First-principles data

Q: What does MACE-MPA-0 (machine-learned potential) give for Pb<sub>5</sub>S<sub>2</sub>Se<sub>3</sub> (I4/mmm, #139) (remark: without LO-TO splitting)?
A: The top optical phonon is 221 cm-1.

Task: estimate the HSE06+D3(BJ) result for HfZr<sub>4</sub>S<sub>3</sub>Se<sub>7</sub> (P3m1, #156).
Answer: computed band gap 0.8 eV

Task: estimate the r2SCAN+SOC result for YRh<sub>4</sub>CuGa<sub>2</sub> (P4/mmm, #123).
Answer: volume 15 Å³/atom

Task: estimate the EAM (force field) result for CuAl<sub>5</sub> (Pmmm, #47).
Answer: shear modulus (Hill average) 33.53 GPa, Young's modulus (Hill average) 89.50 GPa, Poisson's ratio (Hill average) 0.335, longitudinal speed of sound in a polycrystal 6.251 km/s, transverse speed of sound in a polycrystal 3.116 km/s and elastic Debye temperature 413.9 K

Q: What does SCAN give for Mg<sub>4</sub>Te<sub>5</sub>O<sub>3</sub> (R3, #146) (remark: doubtful: it includes the strain energy of another functional's geometry)?
A: The energy of mixing from MgO2 and MgTe2 in the Pa-3 structure is 102.7 meV/atom.

Task: estimate the r2SCAN+D4 result for In4PAs2Sb (R3m).
Answer: volume 29 Å³/atom

Task: estimate the PBEsol+DMFT result for Pt<sub>2</sub>CoAl<sub>3</sub> (P4/mmm, #123) (+0.75% uniaxial strain along [110]).
Answer: largest lasting moment of a d shell in the paramagnet 0.264 μB, largest instantaneous moment of a d shell 1.327 μB and mass enhancement of the quasiparticles 1.259

Q: What does DFT-PBEsol give for Hf<sub>2</sub>MnRh (P4/mmm, #123) (remark: without LO-TO splitting)?
A: The top optical phonon is 239 cm-1.

Q: What does HISS give for SrIrRhSe<sub>6</sub> (P312, #149)?
A: The lowest optical phonon at the zone centre (negative if imaginary) is -76.51 cm⁻¹.

Q: What does DFT-PBEsol give for Li<sub>5</sub>InO<sub>4</sub> (C2/m, #12)?
A: The transverse speed of sound in a polycrystal is 3.185 km/s and the elastic Debye temperature is 482.0 K.

Q: What does DFT-PBEsol give for ScPtAgIn (F-43m, #216)?
A: The density of states within about 0.2 eV of the Fermi level is 0.503 states/eV per atom, the mean Fermi velocity is 5.728 10⁵ m/s, the shear modulus (Hill average) is 35.03 GPa, the Young's modulus (Hill average) is 96.48 GPa, the elastic constant C11 is 146.9 GPa and the elastic constant C12 is 122.7 GPa.

Task: estimate the DFT-r2SCAN result for CdZnS<sub>2</sub> (P-4m2, #115) (at 1 GPa).
Answer: volume 22 Å³/atom